Ru2Al3 (I4/mmm), vacancy-assisted Ni migration, on Ru's site, paired with a vacancy of Ru | optB86b-vdW on r2SCAN geometries (remark: the same calculation in r2SCAN missed its lab check; an upper bound) | Ea for diffusion at constant cv 2.93 eV